First-principles data

VTaSi2As2 [P4mm, no. 99], (110) plane strained biaxially by +3.6%, remaining dimensions unchanged
functional: HSE06
calculated band gap: 0.0 eV

HfAl2SrO6 [P-6m2, no. 187]
functional: PBEsol
calculated band gap: 0.0 eV

PbH4 [C2/c, no. 15], under 2 GPa
functional: GW (G₀W₀@r2SCAN)
calculated band gap: 5.8 eV

Al3InP4 [Amm2, no. 38], ε_biax = +2% in the (100) plane
functional: PBEsol
calculated band gap: 1.1 eV

WOF4 [C2/c]
functional: HISS
calculated band gap: 7.1 eV

NbAg3SeTe3 [Ima2, no. 46]
functional: LDA
calculated band gap: 1.1 eV

Ti2V2Si2C [Cm], at 3 GPa
functional: PBEsol
calculated band gap: 0.0 eV

CdZnSr4Si4O2S12 [P-4, no. 81], +2% [100] uniaxial strain
functional: r2SCAN
calculated band gap: 3.6 eV

Ga3B3As4Bi2 [P3m1, no. 156]
functional: HSEsol
calculated band gap: 0.0 eV

RbAlSe2O8 [P-3m1], at 8 GPa
functional: HSE06
calculated band gap: 5.4 eV

SnNi6Cr [P4/mmm, no. 123], +2% axial strain along [001] at fixed cross-section
functional: LDA
calculated band gap: 0.0 eV

C10H8BrN3O2 [P21/m], +2% biaxial strain in the (001) plane
functional: r2SCAN+D3(BJ)
calculated band gap: 2.6 eV